When Hf on C's site in 4H-SiC (space group P63mc) (4H polytype, hexagonal (h) C site, charge +2, Hf relaxed off the site, like an interstitial beside a vacancy) is calculated with hybrid DFT (HSE06) (remark: from a small supercell, whose images affect the defect strongly), the on-site force constant of Hf (softest direction) is 25.5 eV/Å², the on-site force constant of Hf (intermediate direction) is 35.8 eV/Å² and the on-site force constant of Hf (stiffest direction) is 40.7 eV/Å².